Computed values

At the hybrid DFT (HSE06) level, As substituting for Ga near the pseudomorphic In<sub>0.5</sub>Ga<sub>0.5</sub>As/InP(001) interface (depth 8.1 Å in In<sub>0.5</sub>Ga<sub>0.5</sub>As from interface 1, 4 As nearest neighbours) (remark: one site in one model; this method missed its lab check) shows a Fermi-contact term A<sub>iso</sub> for As-75, atom of highest spin density, q = +1 of 235.3 MHz.